DFT results

PBEsol predicts that the (010) O5RbSr2Ta surface [Immm, no. 71] (d_slab = 12.5 Å) has a conduction band minimum below the vacuum level of 2.82 eV. vdW-DF-C09 predicts that a two-dimensional structure of Hf3Pt2Se10 [C2/m, no. 12] (1L) has a conduction band minimum below the vacuum level of 4.68 eV. r2SCAN gives the (11-20) Ga2MgPt2Zn2 surface [R-3m, no. 166] (d_slab = 4.3 Å) an electron work function of 4.11 eV. r2SCAN gives a neutral Ni-on-Si antisite (9-fold site) in Hf2ZrNi4Si4 [C2/m] (33-atom cell) a density of electronic states g(E) within roughly 0.4 eV on either side of the Fermi level of 0.467 states/eV per atom. r2SCAN gives potassium dichloroiodate (KICl2) [C2/c, no. 15] an E_form of -1.30 eV atom⁻¹. HSE06 predicts that Ni6CoPt [P-6m2] (remark: doubtful: the cell isn't fully relaxed) has a volume per atom of 12.2 Å^3/atom. rVV10 gives a two-dimensional structure of CoC4N2H4Cl2 [Cmmm, no. 65] (2-layer slab) (remark: doubtful) an IP of 4.62 eV. WC gives CoMn4NiPd2 [I4/mmm, no. 139] a net spin moment of 2.25 μB per atom. PET-MAD-S 1.6 (machine-learned potential) predicts that Au on the Cu site in copper bismuth oxide (Bi2CuO4) [I4/mmm, no. 139] (1 of 5 replaced) has a ΔE_sub of 0.86 eV. N12 predicts that PtSeTe [C2/m, no. 12] has a density of electronic states g(E) within roughly 0.4 eV on either side of the Fermi level of 0.365 states/eV per atom. r2SCAN predicts that CdGeHgSe4 [I-4, no. 82] has an a of 5.752 Å and a c lattice constant of 11.50 Å. r2SCAN-L gives the (10-10) Ba3Bi2Na3P surface [P-62m, no. 189] (d_slab = 21.7 Å) an IP of 2.88 eV. r2SCAN+rVV10 gives Ge4S5Se7Sn4 [P1, no. 1] an average S nearest-neighbor distance of 2.228 Å. PBEsol predicts that BaPb2PdO4 [I4/mmm] has an E_form of -1.14 eV atom⁻¹. PBEsol gives Ga substituting for Sn in SiSn [Pmna] (1 in 16) a density of electronic states g(E) within roughly 0.4 eV on either side of the Fermi level of 0.124 states/eV per atom. r2SCAN gives La7Zr [Fm-3m, no. 225] an a of 10.32 Å. HSE06 predicts that the (100) CGe2Mo2Y2 surface [C2/m, no. 12] (d_slab = 13.7 Å) has an electron work function of 3.40 eV. SevenNet-0 (machine-learned potential) gives As on the Se site (site 2 of 2) in Cu2LaLuO2Se2 [P4mm, no. 99] (1 of 8 replaced) a ΔE_sub of 0.93 eV. r2SCAN predicts that Al2Ge3NiRu4 [Cm, no. 8] has a mean Ge–neighbor distance (8 nearest neighbors) of 2.574 Å and a mean Al–neighbor distance (8 nearest neighbors) of 2.586 Å. LDA predicts that the (010) Br2Cl3Tl5 surface [C2/m, no. 12] (d_slab = 4.4 Å) has an IP of 5.76 eV. PBEsol+DMFT gives the (11-20) Ga2MnRh3 surface [P-3m1, no. 164] (d_slab = 4.2 Å) a largest lasting magnetic moment of any d shell in the paramagnetic regime of 3.931 μB and a maximum instantaneous local moment of a d shell of 4.040 μB. HSE06 predicts that a neutral missing Te atom (site 3 of 4) in CdTe6Zn5 [R3, no. 146] (pure-element reservoirs, 24-atom supercell) has a defect formation enthalpy ΔHf of 3.33 eV. OFR2 predicts that B5CMo4Sc4 [P1, no. 1] has a calculated band-gap energy of 0.00 eV. PBEsol predicts that the (010) Cd2HgSSe2 surface [Cmc2_1, no. 36] (d_slab = 7.4 Å) has a calculated minimum vertical band gap of 1.111 eV.